Calculated properties

At the r²SCAN+rVV10 level, Ca3InP (C2/m) shows a states at the Fermi level per eV per atom of its element (Ca 3d) of 0.20, a states at the Fermi level per eV per atom of its element (In 5s) of 0.021, a states at the Fermi level per eV per atom of its element (In 5p) of 0.68 and a states at the Fermi level per eV per atom of its element (P 3p) of 0.048.

According to r2SCAN, VNi₂Pd₆ (C2/m) has a states at the Fermi level per eV per atom of its element (V 3d) of 1.24, a states at the Fermi level per eV per atom of its element (Ni 3d) of 1.39 and a states at the Fermi level per eV per atom of its element (Pd 4d) of 0.60.

At the r2SCAN level, Zr₈Al (I4/mmm) shows a states at the Fermi level per eV per atom of its element (Zr 4d) of 0.89 and a states at the Fermi level per eV per atom of its element (Al 3p) of 0.29.

According to r2SCAN, Mg₃Rh₃CuGa₂ (P6̄2m) has a states at the Fermi level per eV per atom of its element (Rh 4d) of 0.42, a states at the Fermi level per eV per atom of its element (Cu 3d) of 0.035, a states at the Fermi level per eV per atom of its element (Ga 4s) of 0.038 and a states at the Fermi level per eV per atom of its element (Ga 4p) of 0.27.

According to r2SCAN, Eu₃Ag₂ (P4/mbm) has a states at the Fermi level per eV per atom of its element (Eu 5d) of 0.90, a states at the Fermi level per eV per atom of its element (Eu 4f) of 0.18 and a states at the Fermi level per eV per atom of its element (Ag 4d) of 0.032.

At the r2SCAN level, YAg₅Zn₂ (Immm) shows a states at the Fermi level per eV per atom of its element (Y 4d) of 1.01, a states at the Fermi level per eV per atom of its element (Ag 4d) of 0.046 and a states at the Fermi level per eV per atom of its element (Zn 3d) of 0.006.

At the r2SCAN level, Y₂Zn₁₇ (R3̄m) shows a states at the Fermi level per eV per atom of its element (Y 4d) of 0.65 and a states at the Fermi level per eV per atom of its element (Zn 3d) of 0.005.

According to r2SCAN, La2Rh4Bi3 (Cmce) has a states at the Fermi level per eV per atom of its element (La 5d) of 0.49, a states at the Fermi level per eV per atom of its element (La 4f) of 0.071, a states at the Fermi level per eV per atom of its element (Rh 4d) of 0.68, a states at the Fermi level per eV per atom of its element (Bi 6s) of 0.045 and a states at the Fermi level per eV per atom of its element (Bi 6p) of 0.39.

At the r2SCAN level, Y₃Mg₃ZnAl₂ (P6̄2m) shows a states at the Fermi level per eV per atom of its element (Y 4d) of 0.72, a states at the Fermi level per eV per atom of its element (Zn 3d) of 0.004 and a states at the Fermi level per eV per atom of its element (Al 3p) of 0.49.

According to r2SCAN, Cu₂Ag₅Au₅ (C2/m) has a states at the Fermi level per eV per atom of its element (Cu 3d) of 0.082, a states at the Fermi level per eV per atom of its element (Ag 4d) of 0.044 and a states at the Fermi level per eV per atom of its element (Au 5d) of 0.067.

At the r²SCAN+U level, KCr4O8 (I4/m) shows a states at the Fermi level per eV per atom of its element (Cr 3d) of 0.36 and a states at the Fermi level per eV per atom of its element (O 2p) of 0.16.

According to r2SCAN, Cr₂Pd₉Sb (P4/mmm) has a states at the Fermi level per eV per atom of its element (Cr 3d) of 1.43, a states at the Fermi level per eV per atom of its element (Pd 4d) of 0.79, a states at the Fermi level per eV per atom of its element (Sb 5s) of 0.053 and a states at the Fermi level per eV per atom of its element (Sb 5p) of 0.46.

According to r²SCAN+U, Cu₃GeO₄ (I4̄2m) has a states at the Fermi level per eV per atom of its element (Cu 3d) of 0.35, a states at the Fermi level per eV per atom of its element (Ge 4s) of 0.003, a states at the Fermi level per eV per atom of its element (Ge 4p) of 0.007 and a states at the Fermi level per eV per atom of its element (O 2p) of 0.094.

At the r2SCAN level, Au2AgGe (Fm-3m) shows a states at the Fermi level per eV per atom of its element (Au 5d) of 0.049, a states at the Fermi level per eV per atom of its element (Ag 4d) of 0.035, a states at the Fermi level per eV per atom of its element (Ge 4s) of 0.007 and a states at the Fermi level per eV per atom of its element (Ge 4p) of 0.32.

According to r2SCAN, Sc5CuAg4 (P4/mmm) has a states at the Fermi level per eV per atom of its element (Sc 3d) of 0.88, a states at the Fermi level per eV per atom of its element (Cu 3d) of 0.11 and a states at the Fermi level per eV per atom of its element (Ag 4d) of 0.062.

According to r2SCAN, Y₃Cu₂Ga (P4/mmm) has a states at the Fermi level per eV per atom of its element (Y 4d) of 0.84, a states at the Fermi level per eV per atom of its element (Cu 3d) of 0.10, a states at the Fermi level per eV per atom of its element (Ga 4s) of 0.028 and a states at the Fermi level per eV per atom of its element (Ga 4p) of 0.35.

According to r2SCAN, CuAg₄ (C2/m) has a states at the Fermi level per eV per atom of its element (Cu 3d) of 0.089 and a states at the Fermi level per eV per atom of its element (Ag 4d) of 0.039.

At the r2SCAN level, Sr₅Ir₂Zn₅ (C2/m) shows a states at the Fermi level per eV per atom of its element (Sr 4d) of 0.54, a states at the Fermi level per eV per atom of its element (Ir 5d) of 0.39 and a states at the Fermi level per eV per atom of its element (Zn 3d) of 0.007.

At the r2SCAN level, RhV3S6 (P-1) shows a states at the Fermi level per eV per atom of its element (Rh 4d) of 0.044, a states at the Fermi level per eV per atom of its element (V 3d) of 0.11 and a states at the Fermi level per eV per atom of its element (S 3p) of 0.030.

At the r2SCAN level, Pd16B3 (C2/c) shows a states at the Fermi level per eV per atom of its element (Pd 4d) of 0.29 and a states at the Fermi level per eV per atom of its element (B 2p) of 0.096.

According to r2SCAN, La₂Pd₃CuSb₄ (P4̄m2) has a states at the Fermi level per eV per atom of its element (La 5d) of 0.43, a states at the Fermi level per eV per atom of its element (La 4f) of 0.11, a states at the Fermi level per eV per atom of its element (Pd 4d) of 0.21, a states at the Fermi level per eV per atom of its element (Cu 3d) of 0.088, a states at the Fermi level per eV per atom of its element (Sb 5s) of 0.030 and a states at the Fermi level per eV per atom of its element (Sb 5p) of 0.29.

According to r2SCAN, YIr₂Ge₄ (Pnma) has a states at the Fermi level per eV per atom of its element (Y 4d) of 0.31, a states at the Fermi level per eV per atom of its element (Ir 5d) of 0.25, a states at the Fermi level per eV per atom of its element (Ge 4s) of 0.043 and a states at the Fermi level per eV per atom of its element (Ge 4p) of 0.19.

According to r2SCAN, Sc2Pt (P-62m) has a states at the Fermi level per eV per atom of its element (Sc 3d) of 1.09 and a states at the Fermi level per eV per atom of its element (Pt 5d) of 0.14.

According to r2SCAN, Y4PtZn2Al (R-3m) has a states at the Fermi level per eV per atom of its element (Y 4d) of 0.60, a states at the Fermi level per eV per atom of its element (Pt 5d) of 0.15, a states at the Fermi level per eV per atom of its element (Zn 3d) of 0.010 and a states at the Fermi level per eV per atom of its element (Al 3p) of 0.32.

According to r2SCAN, Ti₄SnC₂ (R3̄m) has a states at the Fermi level per eV per atom of its element (Ti 3d) of 0.66, a states at the Fermi level per eV per atom of its element (Sn 5s) of 0.019, a states at the Fermi level per eV per atom of its element (Sn 5p) of 0.14 and a states at the Fermi level per eV per atom of its element (C 2p) of 0.059.

According to r2SCAN, MoRh₆Pt₂ (C2/m) has a states at the Fermi level per eV per atom of its element (Mo 4d) of 0.49, a states at the Fermi level per eV per atom of its element (Rh 4d) of 1.06 and a states at the Fermi level per eV per atom of its element (Pt 5d) of 0.75.

According to r2SCAN, W₂MoMn₅B₂ (P4/mbm) has a states at the Fermi level per eV per atom of its element (W 5d) of 0.52, a states at the Fermi level per eV per atom of its element (Mo 4d) of 0.47, a states at the Fermi level per eV per atom of its element (Mn 3d) of 0.68 and a states at the Fermi level per eV per atom of its element (B 2p) of 0.18.

At the r2SCAN level, LaNiCu₂ (P1̄) shows a states at the Fermi level per eV per atom of its element (La 5d) of 0.75, a states at the Fermi level per eV per atom of its element (La 4f) of 0.086, a states at the Fermi level per eV per atom of its element (Ni 3d) of 0.48 and a states at the Fermi level per eV per atom of its element (Cu 3d) of 0.089.

At the r2SCAN level, TaIrB (Pmma) shows a states at the Fermi level per eV per atom of its element (Ta 5d) of 0.52, a states at the Fermi level per eV per atom of its element (Ir 5d) of 0.31 and a states at the Fermi level per eV per atom of its element (B 2p) of 0.11.

At the r2SCAN level, LaTaCo (P4/nmm) shows a states at the Fermi level per eV per atom of its element (La 5d) of 0.75, a states at the Fermi level per eV per atom of its element (La 4f) of 0.10, a states at the Fermi level per eV per atom of its element (Ta 5d) of 0.65 and a states at the Fermi level per eV per atom of its element (Co 3d) of 0.41.

According to r2SCAN, Sc₄SiPSe₂ (P2/m) has a states at the Fermi level per eV per atom of its element (Sc 3d) of 0.42, a states at the Fermi level per eV per atom of its element (Si 3p) of 0.085, a states at the Fermi level per eV per atom of its element (P 3p) of 0.045 and a states at the Fermi level per eV per atom of its element (Se 4p) of 0.050.

According to r²SCAN+rVV10, La₅Sn₂N₂ (P4/mmm) has a states at the Fermi level per eV per atom of its element (La 5d) of 0.46, a states at the Fermi level per eV per atom of its element (La 4f) of 0.042, a states at the Fermi level per eV per atom of its element (Sn 5s) of 0.006, a states at the Fermi level per eV per atom of its element (Sn 5p) of 0.17 and a states at the Fermi level per eV per atom of its element (N 2p) of 0.020.